Simulation summary

We ran r2SCAN+U on TlCo3O6 in C2/m and found that its energy above hull is 44 meV/atom, its density is 7.16 g/cm³ and its formation energy with spin-orbit coupling is -1.079 eV/atom. When ZrTa5C5 in C2/m, monoclinic is calculated with r2SCAN meta-GGA, the mean interband ε2 from 800 to 2500 nm is 33. When MnSn2F11 in C2 is calculated with r2SCAN+U shifted to the HSE06 gap, the refractive index at 589 nm (along b) is 1.54, the refractive index at 589 nm (at 14° from a) is 1.57 and the refractive index at 589 nm (at 27° from c) is 1.61. When ordered LaPt2As1.5P0.5 in P-4m2, tetragonal is calculated with r2SCAN meta-GGA, the colour CIELAB (L*) is 72, the colour CIELAB (a*) is 0.00, the colour CIELAB (b*) is 0.00 and the colour CIELAB (C*) is 0.00. We ran r2SCAN meta-GGA on Pd3AuBi in P21/m, monoclinic and found that its reflectance (450 nm) is 51 %, its reflectance (550 nm) is 59 %, its reflectance (633 nm) is 62 % and its reflectance (650 nm) is 62 %. We ran r2SCAN meta-GGA on TlY2AgS4 in Cmcm and found that its calculated least direct gap with spin-orbit coupling is 1.71 eV. When Hf2ON2 in P21/c is calculated with r2SCAN meta-GGA, the electrons per atom (filled shells, Hf 5d) is 1.9, the band centre from the valence band top (filled shells, Hf 5d) is -3.64 eV, the electrons per atom (filled shells, O 2p) is 4.9, the band centre from the valence band top (filled shells, O 2p) is -4.31 eV, the electrons per atom (filled shells, N 2p) is 4.2 and the band centre from the valence band top (filled shells, N 2p) is -2.42 eV. When FeRhIr in P3m1, trigonal is calculated with r2SCAN meta-GGA, the states at the Fermi level per eV per atom of its element (Fe 3d) is 0.93, the states at the Fermi level per eV per atom of its element (Rh 4d) is 1.17 and the states at the Fermi level per eV per atom of its element (Ir 5d) is 1.18. We ran r2SCAN meta-GGA on Cu3Ag in P21/m, monoclinic and found that its interband ε2 (3 eV) is 6.1 and its interband ε2 (5 eV) is 5.0. We ran r2SCAN meta-GGA on Zr6FeAu2 in P-62m, hexagonal and found that its shear modulus is 29.9 GPa, its Young's modulus is 82.5 GPa, its Poisson ratio is 0.38, its density is 9.09 g/cm³, its hydrostatic bulk modulus is 112 GPa and its universal anisotropy index is 0.04. When YNiC in P42/mmc, tetragonal is calculated with r2SCAN meta-GGA, the resistivity times mean free path along worst axis is 150 ×10⁻¹⁶ Ω m². We ran r2SCAN meta-GGA on Sc4MgIr3 in R-3m and found that its nearest neighbours (Sc–Ir) is 2.74 Å and its nearest neighbours (Sc–Mg) is 2.86 Å. We ran r2SCAN meta-GGA on La2MgCo9 in R3m, rhombohedral and found that its plasma frequency is 2.37 eV, its rms Fermi velocity is 1.83 ×10⁵ m/s, its resistivity times mean free path is 21.2 ×10⁻¹⁶ Ω m², its lowest plasma frequency is 2.25 eV, its highest plasma frequency is 2.42 eV and its resistivity times mean free path along best axis is 19.5 ×10⁻¹⁶ Ω m². We ran r2SCAN meta-GGA on GeAs2O7 in P-1, triclinic and found that its formation energy is -1.41 eV/atom. We ran GW (G0W0 from r2SCAN) on BaSrFe4O8 in P-31m and found that its calculated band gap is 4.22 eV. We ran r2SCAN meta-GGA on PuCoSn in P-62m, hexagonal and found that its plasma frequency is 1.92 eV, its rms Fermi velocity is 1.49 ×10⁵ m/s, its resistivity times mean free path is 29.1 ×10⁻¹⁶ Ω m², its lowest plasma frequency is 1.83 eV, its highest plasma frequency is 2.08 eV and its resistivity times mean free path along best axis is 21.6 ×10⁻¹⁶ Ω m². When Sb2Si3O9 in P63/m, hexagonal is calculated with r2SCAN+rVV10, the bulk modulus is 51 GPa. We ran r2SCAN meta-GGA on Li3Sc2AlS6 in C2/m and found that its electron density of states mass is 1.5 m_e, its effective density of conduction states at 300 K is 4.5e+19 per cm³, its distance to the next conduction band is 0.39 eV, its hole mass is 0.90 m_e, its hole density of states mass is 1.8 m_e and its effective density of valence states at 300 K is 6.1e+19 per cm³. When C22H18 in P-1, triclinic is calculated with HSE06 hybrid DFT, the calculated least direct gap is 4.56 eV and the calculated band gap with spin-orbit coupling is 4.51 eV. When CuAu3Al2 in Imma, orthorhombic is calculated with r2SCAN meta-GGA, the interband ε2 (0.5 eV) is 60, the interband ε2 (0.75 eV) is 32, the interband ε2 (1 eV) is 21, the interband ε2 (1.25 eV) is 18, the interband ε2 (1.5 eV) is 19 and the interband ε2 (2 eV) is 20. When Sc5GeSe5 in C2/m, monoclinic is calculated with r2SCAN meta-GGA, the reflectance (450 nm) is 33 %, the reflectance (550 nm) is 32 %, the reflectance (633 nm) is 31 % and the reflectance (650 nm) is 32 %. We ran HSE06 hybrid DFT on DyP in Fm-3m (remark: 4f levels left out) and found that its calculated band gap is 0.00 eV. When Ta3NbMn2 in P4/mmm is calculated with r2SCAN meta-GGA, the unscreened plasma energy of free electrons is 5.13 eV, the least unscreened plasma energy over polarisations is 3.62 eV, the lowest plasmon is 21.69 eV, the sunlight absorbed by an opaque piece is 39 %, the daylight through a 10 nm film is 15 % and the width of hyperbolic range is 0.00 eV. We ran r2SCAN meta-GGA on IrPd3Pt12 in P4/mmm and found that its states at Fermi level with spin-orbit coupling is 1.72 per eV per atom.